Compound & Space group & Case & Method & Remark & Result \\
\hline
CaPd$_{2}$Si$_{2}$ & I4/mmm, No. 139 & - & GGA-PBEsol & - & electronic DOS in a window of about ±0.2 eV centered on the Fermi energy 0.514 states/eV per atom \\
(010)-oriented HfZrTiN$_{3}$ surface & Imm2, No. 44 & 6.7 Å slab & LDA & - & electronic DOS in a window of about ±0.2 eV centered on the Fermi energy 0.353 states/eV per atom \\
CuSnO$_{2}$ & P4mm, No. 99 & atomically thin sheet, 3 layers thick & vdW-DF2 & doubtful & electronic DOS in a window of about ±0.2 eV centered on the Fermi energy 0.325 states/eV per atom \\
(110)-oriented B33 ZrNi surface & Cmcm, No. 63 & 6.3 Å slab & PW91 & - & electronic DOS in a window of about ±0.2 eV centered on the Fermi energy 0.938 states/eV per atom \\
Li$_{2}$GaPTe & - & thin film exposing the (110) face, approximately 10 Å thick, indexed in the unit cell of the ordered structure & revPBE & doubtful & electronic DOS in a window of about ±0.2 eV centered on the Fermi energy 0.268 states/eV per atom \\
Ni$_{2}$InSb & Pmn2$_{1}$, No. 31 & - & vdW-DF & doubtful: it relaxed to a cell whose proportions differ from the given one's by over 8% & electronic DOS in a window of about ±0.2 eV centered on the Fermi energy 0.418 states/eV per atom \\
O1-CoO2 & P-3m1 & sheet, 2 layers & PBE+D3(BJ) & - & electronic DOS in a window of about ±0.2 eV centered on the Fermi energy 0.750 states/eV per atom; spin polarisation of the electronic states near the Fermi level -78.83 %; largest single-site spin moment (m$_{max}$) 0.743 Bohr magnetons \\
(110)-oriented RuFe$_{2}$Ni surface & P4/mmm, No. 123 & 4.2 Å slab & GGA-PBE & doubtful: the cells may differ in a second way, such as a distortion that only some of them made, so their differences needn't come from the stated change & electronic DOS in a window of about ±0.2 eV centered on the Fermi energy 1.474 states/eV per atom; spin polarisation of the electronic states near the Fermi level -12.50 %; largest single-site spin moment (m$_{max}$) 2.842 Bohr magnetons \\
Ti$_{4}$O$_{5}$ & I4/m, No. 87 & - & GGA-PBE & - & electronic DOS in a window of about ±0.2 eV centered on the Fermi energy 0.448 states/eV per atom \\
BeCo$_{2}$Si & Fm$\bar{3}$m, No. 225 & - & GGA-PBEsol & - & electronic DOS in a window of about ±0.2 eV centered on the Fermi energy 0.391 states/eV per atom; mean Fermi velocity ⟨v$_{F}$⟩ 3.316 10⁵ m/s \\
NiSi$_{2}$ & Fm$\bar{3}$m, No. 225 & - & GGA-PBE & - & electronic DOS in a window of about ±0.2 eV centered on the Fermi energy 0.294 states/eV per atom; mean Fermi velocity ⟨v$_{F}$⟩ 6.613 10⁵ m/s \\
(001)-oriented PtSn4-type IrSn$_{4}$ surface & - & 6.3 Å slab & GGA-PBEsol & doubtful & electronic DOS in a window of about ±0.2 eV centered on the Fermi energy 0.868 states/eV per atom \\
(010)-oriented ThWB$_{4}$ surface & Cmmm, No. 65 & 9.6 Å slab & r2SCAN+SOC & - & electronic DOS in a window of about ±0.2 eV centered on the Fermi energy 0.341 states/eV per atom \\
RuPdZnPb & P4mm & (110) surface, 11.4 Å film & rev-vdW-DF2 & - & electronic DOS in a window of about ±0.2 eV centered on the Fermi energy 0.587 states/eV per atom \\
WRuO$_{4}$ & Cmmm, No. 65 & - & GGA-PBEsol & - & electronic DOS in a window of about ±0.2 eV centered on the Fermi energy 0.460 states/eV per atom; Voigt–Reuss–Hill shear modulus 115.6 GPa; E$_{Hill}$ 304.9 GPa \\
(100)-oriented orthorhombic PtSi surface & Pnma, No. 62 & 14.0 Å slab & GGA-PBE & - & electronic DOS in a window of about ±0.2 eV centered on the Fermi energy 0.302 states/eV per atom \\